According to DFT-PBE, monoclinic Sn₂HfRuO₆ in C2/m has a mean Sn-site bond distance (CN = 12) of 2.871 Å.